Within PBEsol, the band of the rock of NH2 bonded to Si (the 3rd highest in wavenumber of 3 such; one mode per cell) at the reacting site after the step N-H* + Hf(NEtMe)4 → N-Hf(NEtMe)3* + HNEtMe on β-Si3N4(0001) with 6.0 NH2 and 6.0 NH per nm² (1.5 nm² cell) (remark: not checked against measurements; the product may have lower forms) is found to have an absolute IR intensity A per cell (E-field perpendicular to the surface) of 1.4 km/mol. The band of the rock of CH3 bonded to N (mixed with the antisymmetric N-C stretch of CH3 bonded to N; the 3rd highest in wavenumber of 3 such; 2 modes per cell) at the reacting site after the step SiMe3* → SiMe2* + Me* (earlier: SiMe3(NMe2) dissociates at its bond to NMe2) on Ru(0001) with no preadsorbed species (1.0 nm² cell) was studied in rev-vdW-DF2 (remark: not checked against measurements; the product may have lower forms), where its absolute IR intensity A per cell (E-field perpendicular to the surface) equals 0.0 km/mol.